{"compound": "amorphous InGaZnO4 (a-InGaZnO4)", "system": "O atom (neighbours Zn at 1.87 Å (which has 4 O), Zn at 2.01 Å (4 O), Zn at 2.07 Å (6 O), In at 2.14 Å (6 O); 2.59 Å from the defect) at interstitial H (charge 0; as H on metal; nearest metals Zn at 1.9 Å, In at 2.7 Å, Ga at 2.9 Å, Ga at 3.2 Å and In at 3.2 Å)", "method": "DFT (r2SCAN)", "remark": "a learned potential made the glass; the structure isn't a minimum in HSE06; this form is never the stable one in HSE06", "s-projected atomic spin population (PAW sphere) [electrons]": 0.002, "p-electron spin moment of the atom within its PAW sphere [electrons]": 0.044}